SbTaP₂I₂ (space group P-6m2), at 1.5 GPa
functional: DFT-LDA
V/N: 25.0 Å³ per atom